crystal	symmetry	functional	calculated Eg [eV]	expt.
yttrium calcium oxyborate	Cm	HSE06	6.20	-
Ti7W(CO3)16	P-1	HSE06	0.73	-
Y11FeF36	P1	HSE06	5.28	-
Ca5Sb2Te2	C2/m	r²SCAN+rVV10	0.67	-
Cu3Ga3Te4Se2	C2	DD-r²SCANH with spin-orbit coupling	1.05	-
ordered In1.75Ga0.25O3	C2/c	G0W0 with spin-orbit coupling	2.95	-
ZrAgIn	F-43m	HSE06	0.13	-
Hf5BN4	I4/m	r2SCAN	0.00	-
Sr2RhO3	Immm	r2SCAN	0.21	-
Cu4Au3Zn	P4/mmm	r2SCAN	0.00	-
Bi7Ti16SbO44	P1	G0W0 with spin-orbit coupling	3.89	-
Ba6Nb5S17	P1	r2SCAN	0.19	-
Ca3Al3SbSi2O14	P321	r2SCAN	4.87	-
ZnC4H2O4·2H2O	P2_1/c	HSE06	4.13	-
Pd2CdSi	P2_1	r2SCAN	0.00	-
ZnO	F-43m	DD-RSH-CAM with spin-orbit coupling	3.69	band gap = 3.27 eV (zinc blende)
B2CS	R3m	GW (G₀W₀@r²SCAN)	2.88	-
AgCuGa2O4	P-6m2	DD-r²SCANH with spin-orbit coupling	2.00	-
alpha-B2O3	P3121	HSE06	8.47	band gap = 9.0 eV (α, hexagonal)
Ruddlesden-Popper barium orthostannate	-	HSE06	4.46	-
Sr3Ge2O7	P2_1/c	HSE06	5.29	-
Sr2Bi2S5	P-3m1	G0W0 with spin-orbit coupling	1.33	-
Zr15SnO32	P1	r²SCAN0	6.56	-
KPbIO6	P312	an optimally tuned hybrid with spin-orbit coupling	4.04	-